DFT results

According to r2SCAN, Sc5RuGa2 [Pbam] has a distance between the nearest scandium and ruthenium atoms of 2.61 Å and a distance between the nearest scandium and gallium atoms of 2.83 Å.
According to r2SCAN, V4GeC2Sb [P-6m2] has a distance between the nearest vanadium and carbon atoms of 2.04 Å, a distance between the nearest vanadium and germanium atoms of 2.61 Å and a distance between the nearest vanadium and antimony atoms of 2.83 Å.
At the r2SCAN level, K2Cu3Zn(PO4)3F [P2_1/m] shows a distance between the nearest phosphorus and oxygen atoms of 1.52 Å, a distance between the nearest copper and oxygen atoms of 1.90 Å, a distance between the nearest copper and fluorine atoms of 1.93 Å, a distance between the nearest zinc and oxygen atoms of 1.93 Å, a distance between the nearest potassium and fluorine atoms of 2.67 Å and a distance between the nearest potassium and oxygen atoms of 2.77 Å.
At the r2SCAN level, Ti3NbGa2 [P-3m1] shows a distance between the nearest titanium and gallium atoms of 2.63 Å and a distance between the nearest titanium and niobium atoms of 2.71 Å.